First-principles data

When a Cl atom (in BCl2; bonded to B; one of 2 alike) of reacted BCl3 (split into CH3BCl2 (with CH3 from the slab, with no bond to the surface) and Cl (on Si)) on TMS-silylated amorphous SiO<sub>2</sub> with 2.1 O-SiMe3 and 2.1 OH per nm² (coverage 0.69 per nm²) is calculated with PBEsol ΔSCF on r2SCAN+rVV10 geometries (remark: not checked against measurements; one small patch, and a learned potential made the glass; the surface is metastable, as it has a lower form; other products may be lower), the core-level Cl 2p3/2 binding-energy shift (relative to Cl bonded to B in gaseous BCl3) is -1.83 eV.

We ran PBEsol ΔSCF on r2SCAN+rVV10 geometries on a Cl atom (bonded to Al, and to 2 Hf of the surface; Cl-Al 2.39 Å, Cl-surface Hf 2.53 to 2.80 Å) of intact adsorbed AlCl3 on bare monoclinic HfO2(001) (coverage 0.95 per nm²) (remark: not checked against measurements; the surface is metastable, as it has a lower form; at best metastable, as a reacted form is lower) and found that its core-level Cl 2p3/2 binding-energy shift (relative to Cl bonded to Al in gaseous AlCl3) is -1.65 eV.

When a Cl atom (bonded to Mo; one of 2 alike) of intact adsorbed MoO2Cl2 on MgO with a hydroxylated (111) face carrying bridging OH at an areal density of 13.1 nm⁻² (coverage 1.09 per nm²) is calculated with PBEsol ΔSCF on r2SCAN+rVV10 geometries (remark: not checked against measurements; a bond of the surface opens; less sure, as electrons probably drifted into a level that the hole pulls down), the core-level Cl 2p3/2 binding-energy shift (relative to Cl bonded to Mo in gaseous MoO2Cl2) is -4.79 eV.

We ran HSE06 ΔSCF on r2SCAN+rVV10 geometries on a Cl atom (bonded to Al; accepting an H bond from O; one of 3 alike) of intact adsorbed AlCl3 on hydroxylated anatase TiO<sub>2</sub>(001) surface (4.7 terminal OH/nm²) (coverage 0.78 per nm²) (remark: not checked against measurements; the real surface's full reconstruction is left out) and found that its core-level Cl 2p3/2 binding-energy shift (relative to Cl bonded to Al in gaseous AlCl3) is -2.05 eV.

When a Cl atom (bonded to 2 Al of the surface) of reacted TaCl5 (split into Cl4Ta (on Al and N) and Cl (on Al)) on bare AlN(10-10) (coverage 1.08 per nm²) is calculated with r2SCAN ΔSCF on r2SCAN+rVV10 geometries (remark: not checked against measurements; other products may be lower), the core-level Cl 2p3/2 binding-energy shift (relative to Cl bonded to Ta in gaseous TaCl5, a mean over 5 such atoms) is -2.38 eV, the initial-state part of the Cl 2p3/2 shift (relative to Cl bonded to Ta in gaseous TaCl5, a mean over 5 such atoms) is -1.45 eV and the final-state (screening) part of the Cl 2p3/2 shift (relative to Cl bonded to Ta in gaseous TaCl5, a mean over 5 such atoms) is -0.93 eV.

We ran r2SCAN ΔSCF on r2SCAN+rVV10 geometries on a Cl atom (bonded to Si and Co of the surface) of reacted MoOCl4 (split into Cl2MoO (on Co and Si), Cl (on Si) and Cl (on Co and Si)) on bare CoSi2(111), ending in a Si-Co-Si trilayer (coverage 0.91 per nm²) (remark: not checked against measurements; other products may be lower) and found that its core-level Cl 2p3/2 binding-energy shift (relative to Cl bonded to Mo in gaseous MoOCl4, after adding the adsorbate-free surface's work function) is -1.65 eV, its initial-state part of the Cl 2p3/2 shift (relative to Cl bonded to Mo in gaseous MoOCl4, after adding the adsorbate-free surface's work function) is 0.66 eV and its final-state (screening) part of the Cl 2p3/2 shift (relative to Cl bonded to Mo in gaseous MoOCl4, after adding the adsorbate-free surface's work function) is -2.31 eV.

When a Cl atom (bonded to Al of the surface; accepting 2 H bonds from O) of reacted SiH2Cl2 (split into ClH2Si (on O) and Cl (on Al)) on α-Al<sub>2</sub>O<sub>3</sub> with a hydroxylated (1-102) facet carrying terminal OH at 4.1 nm⁻² and bridged OH at 4.1 nm⁻² (coverage 0.82 per nm²) is calculated with HSE06 ΔSCF on r2SCAN+rVV10 geometries (remark: not checked against measurements; other products may be lower), the core-level Cl 2p3/2 binding-energy shift (relative to Cl bonded to Si in gaseous SiH2Cl2) is -2.58 eV.

We ran PBEsol ΔSCF on r2SCAN+rVV10 geometries on a Cl atom (in Cl3Hf; bonded to Hf, and to In of the surface; one of 2 alike) of reacted HfCl4 (split into Cl3Hf (on In and O) and Cl (on In)) on bare bixbyite In2O3(111) (coverage 0.56 per nm²) (remark: not checked against measurements; other products may be lower) and found that its core-level Cl 2p3/2 binding-energy shift (relative to Cl bonded to Hf in gaseous HfCl4) is -2.31 eV.

When a Cl atom (in AlCl2; bonded to Al; one of 2 alike) of the adsorbed product of the step Si-H* + AlCl3 → Si-AlCl2* + HCl on (2×1)-reconstructed Si<sub>0.5</sub>Ge<sub>0.5</sub>(100) with each dimer atom capped by a single H (coverage 0.82 per nm²) is calculated with HSE06 ΔSCF on r2SCAN+rVV10 geometries (remark: not checked against measurements; one random arrangement of the alloy; the product may have lower forms), the core-level Cl 2p3/2 binding-energy shift (relative to Cl bonded to Al in gaseous AlCl3) is -2.26 eV.

We ran r2SCAN ΔSCF on r2SCAN+rVV10 geometries on a Cl atom (bonded to 3 Ta of the surface; one of 2 alike) of reacted Cl2 (split into 2 × Cl (on Ta)) on adsorbate-free Ta (110) facet (coverage 0.81 per nm²) (remark: not checked against measurements; other products may be lower) and found that its core-level Cl 2p3/2 binding-energy shift (relative to Cl bonded to Cl in gaseous Cl2, after adding the adsorbate-free surface's work function) is -3.31 eV, its initial-state part of the Cl 2p3/2 shift (relative to Cl bonded to Cl in gaseous Cl2, after adding the adsorbate-free surface's work function) is 0.29 eV and its final-state (screening) part of the Cl 2p3/2 shift (relative to Cl bonded to Cl in gaseous Cl2, after adding the adsorbate-free surface's work function) is -3.60 eV.

When a Cl atom (bonded to Si) of intact adsorbed SiH2Cl2 on (-111)-oriented monoclinic ZrO<sub>2</sub> after surface hydroxylation (4.5 × 10¹⁴ OH/cm² in bridging sites) (coverage 0.75 per nm²) is calculated with PBEsol ΔSCF on r2SCAN+rVV10 geometries (remark: not checked against measurements; at best metastable, as a reacted form is lower; a bond of the surface opens), the core-level Cl 2p3/2 binding-energy shift (relative to Cl bonded to Si in gaseous SiH2Cl2) is -3.48 eV.

We ran RPBE ΔSCF on r2SCAN+rVV10 geometries on a Cl atom (in BCl2; bonded to B, and to Co of the surface; one of 2 alike) of the adsorbed product of the step BCl3 → BCl2* + Cl* on bare Co(0001) (coverage 1.19 per nm²) (remark: not checked against measurements; the product may have lower forms) and found that its core-level Cl 2p3/2 binding-energy shift (relative to Cl bonded to B in gaseous BCl3, after adding the adsorbate-free surface's work function) is -2.87 eV.

When a Cl atom (bonded to P, and to Ni of the surface; one of 2 alike) of intact adsorbed PCl3 on clean (010) face of orthorhombic NiSi (Pnma, shortest axis b) (coverage 0.89 per nm²) is calculated with RPBE ΔSCF on r2SCAN+rVV10 geometries (remark: not checked against measurements; the thin slab distorts; the surface is metastable, as it has a lower form; at best metastable, as a reacted form is lower), the core-level Cl 2p3/2 binding-energy shift (relative to Cl bonded to P in gaseous PCl3, after adding the adsorbate-free surface's work function) is -3.37 eV.

When a Cl atom (bonded to Ta; Cl-Ta 2.32 Å; one of 4 alike) of intact adsorbed TaCl5 on Si(100)-(2×1), with one H on each dimer atom (coverage 0.85 per nm²) is calculated with r2SCAN ΔSCF on r2SCAN+rVV10 geometries (remark: not checked against measurements), the core-level Cl 2p3/2 binding-energy shift (relative to Cl bonded to Ta in gaseous TaCl5, a mean over 5 such atoms) is -2.13 eV, the initial-state part of the Cl 2p3/2 shift (relative to Cl bonded to Ta in gaseous TaCl5, a mean over 5 such atoms) is -0.74 eV and the final-state (screening) part of the Cl 2p3/2 shift (relative to Cl bonded to Ta in gaseous TaCl5, a mean over 5 such atoms) is -1.39 eV.

We ran RPBE ΔSCF on r2SCAN+rVV10 geometries on a Cl atom (in Cl3Si; bonded to Si; one of 3 alike) of the adsorbed product of the step SiCl4 → SiCl3* + Cl* on adsorbate-free Al (111) facet (coverage 0.91 per nm²) (remark: not checked against measurements; the product may have lower forms) and found that its core-level Cl 2p3/2 binding-energy shift (relative to Cl bonded to Si in gaseous SiCl4, after adding the adsorbate-free surface's work function) is -3.40 eV.

When a Cl atom (bonded to Mo, and to Ta of the surface; Cl-Mo 2.42 Å, Cl-surface Ta 2.40 Å) of intact adsorbed MoOCl4 on bare, distorted (100) surface of cubic TaN (coverage 0.65 per nm²) is calculated with r2SCAN ΔSCF on r2SCAN+rVV10 geometries (remark: not checked against measurements; the thin slab distorts; the surface is metastable, as it has a lower form; partly dissociated, with a bond stretched by over 18%; the slab is probably too thin, so it may be 0.4 eV off; at best metastable, as a reacted form is lower), the core-level Cl 2p3/2 binding-energy shift (relative to Cl bonded to Mo in gaseous MoOCl4, after adding the adsorbate-free surface's work function) is -3.19 eV, the initial-state part of the Cl 2p3/2 shift (relative to Cl bonded to Mo in gaseous MoOCl4, after adding the adsorbate-free surface's work function) is -1.14 eV and the final-state (screening) part of the Cl 2p3/2 shift (relative to Cl bonded to Mo in gaseous MoOCl4, after adding the adsorbate-free surface's work function) is -2.05 eV.

When a Cl atom (bonded to Mo; accepting an H bond from O) of intact adsorbed MoO2Cl2 on hydroxylated hexagonal La2O3(0001), with 10.0 OH per nm² (coverage 0.83 per nm²) is calculated with r2SCAN ΔSCF on r2SCAN+rVV10 geometries (remark: not checked against measurements; one of several forms of this termination; the surface is metastable, as it has a lower form; partly dissociated, with a bond stretched by over 18%; a bond of the surface opens; a little less sure, as it converged slowly), the core-level Cl 2p3/2 binding-energy shift (relative to Cl bonded to Mo in gaseous MoO2Cl2) is -4.43 eV and the final-state (screening) part of the Cl 2p3/2 shift (relative to Cl bonded to Mo in gaseous MoO2Cl2) is -1.15 eV.

We ran r2SCAN ΔSCF on r2SCAN+rVV10 geometries on a Cl atom (bonded to 4 Cu of the surface) of reacted HCl (split into Cl (on Cu) and H (on Cu)) on bare Cu(100) (coverage 0.99 per nm²) (remark: not checked against measurements; other products may be lower) and found that its core-level Cl 2p3/2 binding-energy shift (relative to Cl bonded to H in gaseous HCl, after adding the adsorbate-free surface's work function) is -4.12 eV, its initial-state part of the Cl 2p3/2 shift (relative to Cl bonded to H in gaseous HCl, after adding the adsorbate-free surface's work function) is 0.29 eV and its final-state (screening) part of the Cl 2p3/2 shift (relative to Cl bonded to H in gaseous HCl, after adding the adsorbate-free surface's work function) is -4.41 eV.

When a Cl atom (in Cl3Si; bonded to Si; accepting 2 H bonds from N; one of 3 alike) of the adsorbed product of the step N-H* + SiCl4 → N-SiCl3* + HCl on (111) face of TiN with NH filling all positions of the missing next nitrogen layer (coverage 1.08 per nm²) is calculated with RPBE ΔSCF on r2SCAN+rVV10 geometries (remark: not checked against measurements; an idealized termination; the product may have lower forms), the core-level Cl 2p3/2 binding-energy shift (relative to Cl bonded to Si in gaseous SiCl4, after adding the adsorbate-free surface's work function) is -3.81 eV.

We ran HSE06 ΔSCF on r2SCAN+rVV10 geometries on a Cl atom (bonded to 2 Ga of the surface) of reacted HfCl4 (split into Cl3Hf (on F and Ga) and Cl (on Ga)) on fluorinated β-Ga2O3(010), with 2.9 terminal F and 8.7 bridging F per nm² (coverage 0.73 per nm²) (remark: not checked against measurements; the surface is metastable, as it has a lower form; other products may be lower) and found that its core-level Cl 2p3/2 binding-energy shift (relative to Cl bonded to Hf in gaseous HfCl4) is -0.13 eV.

When a Cl atom (bonded to Si of the surface) of reacted SiMe3Cl (split into C3H9Si (on N) and Cl (on Si)) on bare β-Si3N4(10-10) (coverage 0.76 per nm²) is calculated with PBEsol ΔSCF on r2SCAN+rVV10 geometries (remark: not checked against measurements; other products may be lower), the core-level Cl 2p3/2 binding-energy shift (relative to Cl bonded to Si in gaseous SiMe3Cl) is 0.05 eV.

We ran PBEsol ΔSCF on r2SCAN+rVV10 geometries on a Cl atom (bonded to 2 Ga of the surface) of reacted Si2Cl6 (split into Cl4Si2 (on Ga and N) and 2 × Cl (on Ga)) on clean (10-10)-oriented GaN surface (coverage 1.01 per nm²) (remark: not checked against measurements; other products may be lower) and found that its core-level Cl 2p3/2 binding-energy shift (relative to Cl bonded to Si in gaseous Si2Cl6) is -2.39 eV.